crystal; case; theory; length of the Ge–Te bond to the leaving group [angstrom]; absolute value of the imaginary frequency [cm^-1]
first transition state in the aqueous oxidation of the Ge-Te bond of GeH2(OH)-TeGeH3 (a cluster model of GeTe) by H2O2; "3 further explicit waters, etchant at 1 mol/L, multistep oxidation; at this point: Te-O forms, O-O breaks and H transfer"; B3LYP-D4/C-PCM; 2.606; 476